{"formula": "MgZn3Se4", "sg": "P-43m", "case": "antimony at the magnesium position, ordered phase of the alloy", "xc": "DFT (r2SCAN)", "net atomic charge of Sb from Bader analysis, defect charge state +3 [e]": 1.21, "net atomic charge of Sb from Bader analysis, defect charge state +2 [e]": 1.07, "net atomic charge of Sb from Bader analysis, defect charge state +1 [e]": 1.01, "net atomic charge of Sb from Bader analysis, defect charge state 0 [e]": 0.70, "net atomic charge of Sb from Bader analysis, defect charge state -1 [e]": 0.50}